Computed values

At the GGA-PBEsol level, 6H-ZnS (P63mc (form 2) before relaxation) shows an enthalpy of formation of -0.83 eV atom⁻¹. In the lab, ZnS (zinc blende, F-43m) shows a formation enthalpy of -203 kJ/mol (298 K).